First-principles data

MgHf2O5 (space group No. 63) was studied in HSE06 hybrid DFT, where its calculated bandgap equals 6.44 eV.